Simulation summary

Sc2Os3Si (P6_3/mmc, No. 194) by DFT (r2SCAN) → K0 216 GPa
radium telluride (Fm-3m, No. 225) by DFT (r2SCAN) → K0 29 GPa
ordered Mg0.5Zn0.5S (P-4m2, No. 115) by DFT (r2SCAN) → K0 68 GPa
Ni2AlGe2 (P3m1, No. 156) by r²SCAN+rVV10 → K0 142 GPa
ScNiIn (P-62m, No. 189) by DFT (LDA) → K0 119 GPa
Cd2SiO4 (Fddd) by DFT (r2SCAN) → K0 130 GPa; vs experiment: bulk modulus 119.5 GPa (thenardite structure, high-pressure structure refinement)
BaSr3CdZn3Sn19 (R3m) by r²SCAN+rVV10 → K0 45 GPa
AgSi2P3 (Cmc2_1, No. 36) by DFT (r2SCAN) → K0 82 GPa
HfNbN2 (R-3m, No. 166) by DFT (r2SCAN) → K0 294 GPa
Ca4Sc2O5 (P-3m1, No. 164) by DFT (r2SCAN) → K0 91 GPa
YTaRu2Os2Sn2 (P-4m2, No. 115) by DFT (r2SCAN) → K0 208 GPa
Sc4Rh3Ir (Im-3m, No. 229) by DFT (r2SCAN) → K0 158 GPa
Mg3Ti4N7 (R3, No. 146) by DFT (r2SCAN) → K0 229 GPa
ordered NaSn0.5Ge0.5Br3 (R3, No. 146) by r²SCAN+rVV10 → K0 10 GPa
Bi2Te (P-3m1, No. 164) by r²SCAN+rVV10 → K0 54 GPa
LiCuS (F-43m) by DFT (r2SCAN) → K0 73 GPa
BeGa2SnN4 (I-42m, No. 121) by r²SCAN+rVV10 → K0 185 GPa
Y5Co2Bi (I4/mcm, No. 140) by DFT-PBEsol → K0 61 GPa
PdGe2 (Fm-3m) by DFT (r2SCAN) → K0 111 GPa
Al2VS4 (R-3m, No. 166) by r²SCAN+rVV10 → K0 42 GPa
Sc20Zr7N26 (R-3m, No. 166) by DFT (r2SCAN) → K0 216 GPa
indium(I) selenide (P-3m1, No. 164) by r²SCAN+rVV10 → K0 36 GPa
LiAlSi3 (Pnma, No. 62) by DFT (r2SCAN) → K0 75 GPa
α-selenium dioxide by r²SCAN+rVV10 → K0 32 GPa
copper iron selenide (I-42d, No. 122) by DFT (r2SCAN) → K0 70 GPa
Mg4HgSiB4 (P-6m2) by DFT (r2SCAN) → K0 100 GPa
Cu2HfO3 (P6_3cm, No. 185) by r²SCAN+U → K0 112 GPa
Mo4N3H (P6_3/mmc, No. 194) by DFT-PBEsol → K0 351 GPa
Pd6ThO8 (Fm-3m) by DFT (r2SCAN) → K0 154 GPa
ordered Mg0.5Zn0.5Te (R3m, No. 160) by r²SCAN+rVV10 → K0 44 GPa
CaCo2Si2 (I4/mmm, No. 139) by DFT-PBEsol → K0 124 GPa
Cu3Au-type PdCu3 by DFT-PBEsol → K0 178 GPa